With r2SCAN, we obtain for VAl<sub>2</sub>S<sub>4</sub> (C2/m) a computed electronic band gap of 1.7 eV.
With r²SCAN+rVV10, we obtain for TiSbS3 (Pnma) a computed electronic band gap of 0.0 eV.
Calculations on LaP<sub>6</sub>N<sub>12</sub>H<sub>4</sub> (Aem2) with r2SCAN yield a computed electronic band gap of 0.7 eV.
Calculations on CrLuSr<sub>3</sub>O<sub>6</sub> (R-3c) with HSE06 yield a computed electronic band gap of 4.8 eV.
Calculations on CrCs<sub>3</sub>Se<sub>2</sub>S<sub>2</sub> (Fmm2) with HSE06 yield a computed electronic band gap of 1.0 eV.
With HSE06, we obtain for CrMgSi<sub>2</sub>O<sub>6</sub> (C2/c) a computed electronic band gap of 3.6 eV.
Calculations on Rb2CdBr3Cl (Immm) with HSE06 yield a computed electronic band gap of 3.8 eV.
Calculations on Sn<sub>2</sub>Ba<sub>6</sub>N (P2<sub>1</sub>/c) with HSE06 yield a computed electronic band gap of 0.4 eV.
Calculations on KRbAs<sub>2</sub>P (Fmmm) with HSE06 yield a computed electronic band gap of 1.0 eV.
With r2SCAN, we obtain for Zn<sub>2</sub>MoTi<sub>5</sub> (I4/mmm) a computed electronic band gap of 0.0 eV.
Calculations on ZrIn<sub>2</sub>CaO<sub>6</sub> (R3) with HSE06 yield a computed electronic band gap of 4.3 eV.
Calculations on SrLa2Cu2O6 (I4/mmm) with HSE06 yield a computed electronic band gap of 2.9 eV.
With HSE06, we obtain for Sn<sub>2</sub>Ca<sub>2</sub>AsP (P4mm) a computed electronic band gap of 0.0 eV.
Calculations on MgV2(PO4)2(OH)2 (P-1) with HSE06 yield a computed electronic band gap of 3.2 eV.
Calculations on K2Cd(O2)(SeO4)2 (P-1) with HSE06 yield a computed electronic band gap of 4.0 eV.
With r2SCAN, we obtain for RhNb4S8 (P63/mmc) a computed electronic band gap of 0.0 eV.